Simulation summary

Ag2 Ga1 Ge1 O6 Y1 (space group No. 5), at p = 6 GPa by DFT-HSE06 => calculated band gap Eg 2.88 eV